Calculated properties

At the AM05 level, a (10-10)-oriented hexagonal antiperovskite Ba$_{3}$NBi surface (20.2 Å film) shows a calculated energy band gap of 0.59 eV.